Nb5Ag3 [Cmm2] / HSE06 hybrid DFT / formation energy 0.13 eV/atom
LaNiAl [P-6m2, hexagonal] / optB88-vdW / formation energy -0.42 eV/atom